{"formula": "monoclinic ordered LaMg0.5Zn1.5Pt", "sg": "Cm", "xc": "r2SCAN meta-GGA", "mean Bader effective charge QB of La [e]": 1.42, "mean Bader effective charge QB of Mg [e]": 1.39, "mean Bader effective charge QB of Pt [e]": -1.82, "mean Bader effective charge QB of Zn [e]": -0.20}